Within GGA-PBEsol, AgCrO2 in C2/m (remark: doubtful) is found to have a hole effective mass mh* harmonically averaged over directions of 0.936 mₑ.